When thermal ALD of rhodium films on Rh(111) from RhH(CO)₄, with HCHO as the second reactant (doses: 10 Pa for 2 s then 100 Pa for 10 s, with 5 s purges) is calculated with a mean-field microkinetic model on optB88-vdW//rev-vdW-DF2 (worse than guessing on published processes) (remark: this model missed its lab check; the model has no sink for the precursor's carbon, so any that stays limits growth; unlimited, CVD-like growth from an endless supply of gas, with solid C favoured), the net Rh growth per cycle (100 °C) is 24 atoms/nm², the net Rh growth per cycle (200 °C) is 16000 atoms/nm², the net Rh growth per cycle (300 °C) is 150000 atoms/nm² and the net Rh growth per cycle (400 °C) is 140000 atoms/nm².